Task: estimate the r²SCAN result for Ba3Sr2Al5Sn [P-6m2, hexagonal].
Answer: L* value 77, a* coordinate in CIELAB color space -1, CIE b* 1 and CIELAB chroma C* 2

Q: What does r²SCAN give for Ba2MgPd2 [C2/m, monoclinic]?
A: The L* value is 73, the a* coordinate in CIELAB color space is 0.00, the CIE b* is 4 and the CIELAB chroma C* is 4.